Computed values

At the PBEsol level, YInN2 (C2/m) (-1% uniaxial strain along [100]) shows a d<sub>max</sub> from Y to its first coordination shell of 2.468 Å and an average Poisson strain of 0.244 %.

At the PBEsol level, YScAlN<sub>3</sub> (yttrium scandium aluminum nitride) (No. 44) (+2.4% uniaxial strain parallel to [001]) shows a d<sub>max</sub> from Y to its first coordination shell of 2.397 Å and an average Poisson strain of -0.506 %.

According to PBEsol, Y<sub>2</sub>Sc<sub>3</sub>N<sub>5</sub> (yttrium scandium nitride) (No. 12) (-1.5% uniaxial strain parallel to [100]) has a d<sub>max</sub> from Y to its first coordination shell of 2.429 Å and an average Poisson strain of 0.308 %.

At the r2SCAN level, Y<sub>4</sub>AsO<sub>4</sub>Cl (No. 10) (+0.5% uniaxial strain parallel to [010]) shows a d<sub>max</sub> from Y to its first coordination shell of 2.355 Å and an average Poisson strain of -0.137 %.